DFT (PBEsol) run on KLiTiCrSe4 (space group P2/m) finished: density of states within about 0.4 eV of the Fermi level = 0.413 states/eV per atom, spin polarisation near the Fermi level = 66.64 %, largest spin moment on one atom = 2.807 μB
DFT (PBEsol) run on BaMnFeP2, (100) film, about 8 Å thick finished: work function = 3.73 eV
hybrid DFT (HSE06) run on Zr3In (space group No. 139), Na_Zr defect (site 1 of 2), 1 out of 27 finished: density of states within about 0.4 eV of the Fermi level = 0.731 states/eV per atom
BLYP run on SrTcO3 (space group No. 12), (100) slab, 18.2-Å-thick slab finished: ionization potential = 3.25 eV
DFT (r2SCAN) run on La3YAu4Ge4 (space group No. 12) finished: formation energy = -0.96 eV/atom
hybrid DFT (HSE06) run on double perovskite MgLa2GeO6, As_O defect, 1 out of 18 finished: substitution energy = 7.86 eV
DFT (PBEsol) run on Hf2Nb2CN2 (space group No. 44), (100) slab, 11.0-Å-thick slab finished: density of states within about 0.2 eV of the Fermi level = 0.441 states/eV per atom
MGGAC run on Nb2RuAl3 (space group P63/mmc), (10-10) surface, 13.4 Å film finished: work function = 4.16 eV
DFT (PBEsol) run on BaIn2Te4 (space group I422) finished: calculated band gap = 0.69 eV
hybrid DFT (HSE06) run on Y2Sc5N7 (space group No. 12), (100) slab, 10.2-Å-thick slab finished: calculated band gap = 1.46 eV
DFT (PBEsol) run on Sr2UCu2S5 (space group No. 12), (010) slab, 7.8-Å-thick slab finished: ionization potential = 3.83 eV
DFT (r2SCAN) run on TiZnGa (space group P63/mmc) finished: lattice constant a = 4.205 Å, lattice constant c = 5.905 Å
DFT (PBEsol) run on Zr8N2O (space group No. 12), V_N^0 defect, 33-atom cell, chemical potentials of the pure elements finished: formation energy = 4.45 eV
hybrid DFT (HSE06) run on PbS2, (010) film, about 10 Å thick, with Sn for the outermost Pb finished: calculated band gap = 0.99 eV
DFT (PBEsol) run on Al3B2As5 (space group Cm), neutral As vacancy (next to 1 B), 30-atom cell finished: net spin moment of the cell = 0.998 μB, largest spin moment on one atom = 0.131 μB
PET-OMat-S (machine-learned potential) run on Ni8Al (space group No. 139), (001) slab, 3.5-Å-thick slab finished: surface energy = 2.28 J/m2